| crystal | symmetry | system | method | result |
|---|---|---|---|---|
| InGa7P2As6 | Cm, #8 | bismuth atom occupying an arsenic lattice site (site 3 of 6), 1/12 substitution | DFT (PBEsol) | substitution energy 1.12 eV |
| titanium selenide Ti3Se4 | P63/m, #176 | iodine atom occupying a selenium lattice site (4-fold site), 1/16 substitution | HSE12 | density of electronic states g(E) within roughly 0.4 eV on either side of the Fermi level 0.302 states/eV per atom |
| Y5Sn3 intermetallic | I4/mcm, #140 | (100) slab, film 11.9 angstroms in thickness | hybrid DFT (HSE06) | work function Φ 3.57 eV |
| BaAgCrTe3 | P21/m | (001) surface, 9.5 Å film | HISS | calculated energy gap 0.00 eV |
| plutonium hydride PuH3 | P-3m1, #164 | hafnium atom occupying a plutonium lattice site, 1/12 substitution | EV93 | density of electronic states g(E) within roughly 0.4 eV on either side of the Fermi level 0.701 states/eV per atom; spin polarization ratio near the Fermi energy 6.78 %; net spin magnetic moment per cell 4.546 Bohr magnetons; highest spin magnetic moment among all atomic sites 5.026 Bohr magnetons |
| Pd2CuAl3 intermetallic | P-3m1, #164 | - | EAM (force field) | minimum optical phonon frequency ω_min at the Γ point (imaginary modes negative) 43.61 1/cm |
| eta2-AlCu | - | - | hybrid DFT (HSE06) | density of electronic states g(E) within roughly 0.4 eV on either side of the Fermi level 0.174 states/eV per atom |
| Ta4CdC2P | Amm2, #38 | - | PET-MAD-S 1.6 (machine-learned potential) | atomic volume 14.6 Å^3/atom |